Computed values

| Compound | Space group | System | Method | Remark | Spin population summed over all O atoms [electrons] | Spin population summed over all Sr atoms [electrons] | Spin population summed over all Ta atoms [electrons] | Spin population summed over all Zr atoms [electrons] |
|---|---|---|---|---|---|---|---|---|
| monoclinic zirconia | No. 14 | substitutional Sr on the Zr site complexed with substitutional Ta on the Zr site, q = 0, S = 1/2, approximately C1 symmetry | PBEsol on HSE06 geometries | this charge is never the stable one | 1.00 | 0.02 | 0.00 | -0.02 |